DFT results

With r²SCAN, we obtain for an O atom (bonded to 4 In; to 3 In without the defect; 3.07 Å from the defect) at an O vacancy holding one H (charge +1; as H on metal; the missing O was bonded to 1 In, 1 Ga and 2 Zn; nearest metals Zn at 1.6 Å, In at 2.2 Å, Zn at 2.6 Å, Ga at 3.1 Å and In at 3.4 Å) in a-InGaZnO4 obtained at a quenching rate of 270 K ps⁻¹ (remark: such values missed their lab check; a learned potential made the glass; includes a lasting rearrangement of the glass) a nuclear quadrupole coupling constant C_Q of ¹⁷O of 3.07 MHz and a η (EFG) of 0.85.